Calculated properties

ordered AlSb₀.₇₅As₀.₂₅ (space group #215), bismuth dopant on an aluminum site, atomically ordered alloy by DD-RSH-CAM -> nearest-neighbor Bi-As distance (charge state +2) 2.74 angstrom, off-center displacement of Bi (charge state +2) 0.07 angstrom